Calculated properties

Hf2TaIr (space group P4/mmm), Ni substituting for Ir, 1 in 8
functional: PBEsol
ΔE<sub>sub</sub>: 0.89 eV

(100) YTi<sub>2</sub>Co<sub>2</sub> surface (space group I4/mmm), film thickness 12.3 Å
functional: PBEsol
electronic density of states near the Fermi level (within about 0.2 eV): 1.064 states/eV per atom